Calculations on Hf₂B₃ [Cmcm, No. 63] with DFT-r2SCAN yield a bulk modulus of 231 GPa.

With r2SCAN+rVV10, we obtain for FeB-type TiB (210)/cubic BAs (110), coincidence cell 2 (remark: this method failed a lab check: work of separation) a work of separation of 2.77 J/m².